Simulation summary

DFT (PBEsol) run on MgZnO2 [P3m1] finished: ΔE relative to Cm = -1.40 meV atom⁻¹
revPBE run on ordered Si0.5Ge0.5 [#194] (remark: doubtful: it includes the strain energy of another functional's geometry) finished: ΔE relative to Cm = 353.4 meV atom⁻¹
DFT (PBEsol) run on ordered Mg0.5Cd0.5Te [#115] finished: ΔE relative to Cm = -1.53 meV atom⁻¹
PET-MAD-S 1.6 (machine-learned potential) run on CsCl-type CuZr finished: ΔE relative to Cm = 51.65 meV atom⁻¹
PET-MAD-S 1.6 (machine-learned potential) run on silicon carbide [#187] finished: ΔE relative to Cm = 437.0 meV atom⁻¹